Simulation summary

When an O atom (neighbours Zn at 1.94 Å (which has 4 O), Zn at 1.99 Å (4 O), Zn at 2.00 Å (4 O), Zn at 2.00 Å (4 O)) in amorphous ternary oxide containing gallium and zinc in a mole ratio of 1 to 2 (defect-free, quenched sample 2, 1 eV broadening, energy scale calibrated to ZnO's measured peak) is calculated with r2SCAN with a full core hole (remark: not checked against measurements; a learned potential made the glass), the cross section at the 1st of 2 maxima in the O K-edge NEXAFS spectrum is 1.37 Mb and the maximum cross-section σ_max of O K-edge absorption peak 2 of 2 is 0.45 Mb.
We ran r2SCAN+rVV10 on a shorted capacitor of polar (Pca21) Hf0.5Zr0.5O2 (001) between Mo(110) electrodes (8 cation planes thick, ordered alloy, bcc Mo strained to fit the film, abrupt single-domain model, polarization counted from cubic fluorite, with Mo in place of all the outermost cations and 1 O added for each outermost cation at its top interface, polarized away from the top interface, planes counted from the interface that the polarization points away from) (remark: not checked against measurements; the film became distorted at an interface) and found that its mean Bader charge per cation in cation plane 7 is 2.66 e and its mean Bader charge per cation in cation plane 8 is 2.31 e.
We ran transition-state theory on r2SCAN+rVV10 on the etch step H(g) → H (on its neighbour Si), with the surface's Si-Si parted (the first reaction of H• near the Si-Si back bond of (*Ge)(*GeCl)(*Si)SiCl) on Si0.5Ge0.5(100)(2×1) with one Cl per dimer atom (1.22 nm² cell) (remark: this method missed its lab check on barriers; a lower path may exist; another bond may react more easily; one random arrangement of the alloy; semilocal DFT tends to lower or remove radicals' barriers; the saddle may be that of another motion) and found that its base-10 logarithm of the forward rate per unoccupied site in s⁻¹, from the gas at 1 Torr, 25 °C is 5.7, its base-10 logarithm of the forward rate per unoccupied site in s⁻¹, from the gas at 1 Torr, 250 °C is 5.5 and its base-10 logarithm of the forward rate per unoccupied site in s⁻¹, from the gas at 1 Torr, 600 °C is 5.4.
When the gas-phase silylation Ni(tmeda)Cl2 + SiH2Cl2 → Ni(SiHCl2)(tmeda)Cl + HCl (tmeda: tetramethylethylenediamine) is calculated with transition-state theory with Eckart tunneling on ωB97M-V//ωB97X-D3(BJ) (ωB97X-V for some structures) (remark: not checked against measurements; needs a change of spin, so may be far slower), the log10 of the high-pressure rate constant k_∞ (cm³ molecule⁻¹ s⁻¹) on the triplet potential energy surface at T = 100 °C is -34.0, the log10 of the high-pressure rate constant k_∞ (cm³ molecule⁻¹ s⁻¹) on the triplet potential energy surface at T = 200 °C is -30.1, the log10 of the high-pressure rate constant k_∞ (cm³ molecule⁻¹ s⁻¹) on the triplet potential energy surface at T = 300 °C is -27.5 and the log10 of the high-pressure rate constant k_∞ (cm³ molecule⁻¹ s⁻¹) on the triplet potential energy surface at T = 400 °C is -25.7.
We ran HSE06 on r2SCAN+rVV10 geometries on Te-substituted 2H-MoSe2 (P63/mmc, 6.25% of the Se sublattice, 2.0×10²¹ dopants/cm³) (bulk layered crystal, periodic array of neutral dopants, at the undoped r2SCAN+rVV10 lattice, no spin-orbit coupling) (remark: this method missed its lab check) and found that its theoretical shift in bandgap energy from the undoped to the doped crystal (host-like band edges) is -0.065 eV.
We ran RPBE on Al3Sc in Pm-3m (L12 structure, under a constant hydrostatic pressure of 4 GPa, in tension along [100], other stresses relaxed, stress and strain counted from the hydrostatic state) (remark: past the first instability in r2SCAN) and found that its true stress in tension at 45% strain is 19.6 GPa and its true stress in tension at 47.5% strain is 19.5 GPa.
When wurtzite ZnO containing 8.33 at.% beryllium relative to total cations ((0001) film at +3% biaxial strain, one quasi-random Zn44Be4O48 cell) is calculated with GGA-PBEsol (remark: not checked against measurements), the basal-plane static dielectric constant at fixed strain is 10.50 and the static dielectric constant parallel to c at constant strain, ε_∥^S is 11.35.
We ran DD-PBE0 on HSE06 geometries on Si on Ga's site next to a vacancy of Ga in zinc-blende GaP in F-43m (charge -1, spin 1/2, about C1 symmetry, nucleus: P with 3 Ga at 2.31 to 2.33 Å, 3.63 Å from the atom with the most spin) (remark: rough, as it's sensitive to the k-mesh; the isotropic part lacks core polarization) and found that its ³¹P Fermi contact hyperfine constant is 25.9 MHz and its b(³¹P) (A∥ = a + 2b) is 5.86 MHz.
We ran LAK with a full core hole on r2SCAN geometries on an O atom (neighbours Ga at 1.87 Å (which has 4 O), Ga at 1.94 Å (3 O), In at 2.21 Å (6 O); 3.27 Å from the defect) at an O vacancy (charge 0; the missing O was bonded to 2 In and 2 Ga; nearest metals Ga at 1.5 Å, Ga at 1.7 Å, In at 2.5 Å, In at 2.7 Å and In at 3.6 Å) in amorphous In-Ga oxide (In:Ga = 3:1) (1 eV broadening, energy scale calibrated to ZnO's measured peak) (remark: such values missed their lab check; a learned potential made the glass) and found that its oxygen K-edge XAS onset (0.25 Mb cross-section threshold) is 532.16 eV, its centre of gravity of the oxygen K-edge X-ray absorption spectrum over 528–548 eV is 538.55 eV, its X-ray absorption peak energy E_p (O K edge, 1st of 3 peaks) is 534.2 eV, its energy position of oxygen K-edge XANES peak 2 of 3 is 540.5 eV and its oxygen K-edge NEXAFS peak position (3rd peak out of 3) is 545.1 eV.
We ran PBEsol on HSE06 geometries on Sn on In's site next to a vacancy of P in zinc-blende InP in F-43m (charge +1, spin 1/2, about Cs symmetry, nucleus: In with 3 P at 2.55 to 2.58 Å, with the most spin, mean of 2 alike) (remark: this charge is never the stable one) and found that its ∫(ρ↑ − ρ↓) dV over the atom's Voronoi cell is 0.149 electrons.
We ran r²SCAN on a substitutional Rh impurity at the Hf site in ordered Hf0.5Zr0.5O2 in Pc (net spin 1 μB at charge -2 and 0 μB at charge -3, in a metastable form at charge -2) and found that its configuration-coordinate difference ΔQ between the q = -2 and q = -3 equilibrium geometries is 3.20 amu^½ Å and its ΔR_max between charge states -2 and -3 is 0.44 angstrom.
We ran r2SCAN ΔSCF on r2SCAN+rVV10 geometries on an O atom (in C4H10GaO3; bonded to O and Ga; accepting an H bond from O) of the adsorbed product of the step O-GaEt2* + O3 → O-GaEt(OOOEt)* (earlier: GaEt3 binds at O-H and loses Et as C2H6) on α-cristobalite SiO2(101) with 4.9 single silanols per nm² (coverage 0.61 per nm²) (remark: not checked against measurements; the product may have lower forms) and found that its O 1s core-electron binding energy shift (ΔCEBE) relative to O bound to O in an isolated O3 molecule is -4.09 eV, its initial-state (IS) contribution to the O 1s core-electron binding energy (CEBE) shift from O bound to another O atom in gaseous O3 is -2.00 eV and its O 1s final-state shift with respect to O bound to O in gas-phase O3 is -2.09 eV.
We ran r2SCAN+rVV10 on initially unpassivated HfN(100) with fluorine adsorbed to an areal density of 4.9 atoms/nm² (0.81 nm² cell) (remark: r2SCAN+rVV10's magnetism here may be an artefact) and found that its number of broken back bonds per cell is 0.
When the band of the antisymmetric Mo-Cl stretch of Cl bonded to Hf and Mo (one mode per cell) at the reacting site after the step O-H* + MoOCl4 → O-MoOCl3* + HCl on hydroxyl-terminated monoclinic HfO2(-111) with 2.3 terminal and 2.3 bridged OH per nm² (1.3 nm² cell) is calculated with r2SCAN+rVV10 (remark: not checked against measurements; other bonds also changed, which the equation doesn't show; the product may have lower forms; less sure, as it couples to atoms that were held), the out-of-plane IR intensity per cell is 1.2 km/mol.
We ran r2SCAN-D4/SMD//B3LYP-D4 on the aqueous cleavage of the Ge-H bond of GeH2(GeH3)-H (a cluster model of germanium) by F⁻ with NH4⁺ (3 further explicit waters, etchant at 1 mol/L, its parts already together, direct path with no adduct) (remark: this method missed its lab check; ωB97M-V's barriers for Ge and SiGe are far above those from measured etch rates) and found that its Gibbs free energy of activation ΔG‡ at 25 °C for the greatest climb from the reactants or any previously reached minimum is 132.2 kJ/mol and its common logarithm of the transition-state theory (TST) rate per bond per second with 1 molar pre-associated etchant at 25 °C is -10.4.
We ran PBEsol on HSE06 geometries on the Li–vacancy complex (Li_Al–V_N) in wurtzite AlN (charge -2, spin 1/2, about Cs symmetry, nucleus: N with 4 Al at 1.88 to 1.90 Å, 1.9 Å from the atom with the most spin) (remark: the sign means little, as η is near 1) and found that its C_Q(¹⁴N) is 0.11 MHz.
When the adsorbed product of the step NH2* → NH* + H* (earlier: NH2 is adsorbed alone) on bare Ta(110) (coverage 0.81 per nm²) is calculated with r2SCAN on r2SCAN+rVV10 geometries (remark: the product may have lower forms), the work function after adsorption is 4.62 eV.
We ran r²SCAN on tetragonal Al3 Zr1 in I4/mmm (D023 structure, in shear on (001) along [010], other stresses relaxed) and found that its change in volume when sheared to 1.4% strain is 0.0 %, its change in volume when sheared to 3.5% strain is 0.1 %, its change in volume when sheared to 7% strain is 0.5 %, its change in volume when sheared to 10.5% strain is 1.0 %, its change in volume when sheared to 14% strain is 1.8 % and its change in volume when sheared to 17.5% strain is 2.7 %.
When an As dangling bond (backed by two Ga) with added OH near the interface of Al2O3 on As-terminated GaAs(001) (0.7 Å into the GaAs from interface 1, the upper As-terminated (001) face of GaAs against Al2O3) is calculated with HISS (remark: one site in one model; the site was built around H, so may be tight; a lower structure may be missing; the passivant doesn't stay bonded at the defect; the defect moves or rebonds away from this site; not checked against measurements), the free-radical OH binding energy (positive for binding), total charge 0 unchanged is 4.42 eV, the binding energy (positive if bound) relative to a free OH radical, Fermi level at the VBM of GaAs is 3.22 eV, the OH binding energy vs. the free radical, positive when bound, E_F at GaAs mid-gap is 4.02 eV and the binding energy relative to the gas-phase OH radical (positive when bound), Fermi energy at the CBM of GaAs is 3.65 eV.
We ran LDA on flat-constrained layered hexagonal AlN with 8.33% P substitution on the anion sublattice (stress-free, Al48P4N44 cell) (remark: not checked against measurements) and found that its cell parameter a is 3.322 angstrom and its lattice constant c is 4.304 angstrom.
When HF-induced Mo–N bond rupture in the oxidized molybdenum nitride surface model MoO2(OH)-NHMoO2OH under aqueous conditions (3 further explicit waters, etchant at 1 mol/L, a path on which the metal first binds the new group) is calculated with ωB97M-V/SMD//B3LYP-D4 (remark: this method missed its lab check; includes the metal's uptake of water; the metal may hold too few waters; forms with a further bridge, which can be much lower, were left out), the ΔE_elec of the reactant complex vs. separated reactants is -85.5 kJ/mol, the electronic energy of TS1 (Mo–F bond formation and H transfer) relative to the separated reactants is -73.4 kJ/mol, the electronic energy of the intermediate (bond intact, new non-water ligand on the metal) relative to separated reactants is -116.9 kJ/mol, the TS2 electronic energy (Mo-N bond breaks, vs. free reactants) is -83.4 kJ/mol and the electronic energy ΔE of the product complex referenced to the free reactants is -170.5 kJ/mol.
We ran r2SCAN on r2SCAN+rVV10 geometries on the reaction Si-O + HCl → Si-Cl + H-O of one molecule with one Si-O bond in amorphous HfSiO4 (mean over 2 typical bonds) (remark: barely checked against measurements; a learned potential made the glass; probably about 0.2 eV too low, to judge by coupled cluster on molecules; the search is unsure in glasses with a metal; many such bonds gave no path; the molecule may have easier ways to react; at some sites the attacked bond doesn't fully break) and found that its transition state energy E_TS (referenced to the free gas and pristine glass) is 2.58 eV.
When an In atom (with a share of the trapped electrons; neighbours O at 2.20, 2.20, 2.25 and 2.30 Å; nearest metal Zn at 2.60 Å; 1.84 Å from the defect) at an O vacancy (charge 0; the missing O was bonded to 1 In and 2 Zn; nearest metals Zn at 1.7 Å, In at 1.8 Å, Zn at 2.4 Å, In at 3.5 Å and In at 3.5 Å) in amorphous ternary oxide containing indium and zinc in a mole ratio of 2 to 1 is calculated with LAK ΔSCF on r2SCAN geometries (remark: not checked against measurements; a learned potential made the glass; includes a lasting rearrangement of the glass), the core-electron binding energy shift ΔCEBE of In 3d from the In mean in the defect-free film is -0.22 eV.
We ran RPBE//rev-vdW-DF2 on the surface reaction Pt(CH2CHCH2)2* → Pt(CH2CHCH2)(CH2CHCH)* + H* over PtSi(011), Si-terminated, axes b < a < c, with a preadsorbed Cl density of 5.7 per nm² (1.58 nm² cell) (remark: the layer rearranges into a higher form than its reference, and a lower one may exist; the barrier may be too low, as DFT didn't follow the whole path; the reactant is unbound in this method, so this means little) and found that its activation energy from the adsorbed reactant is 0.88 eV.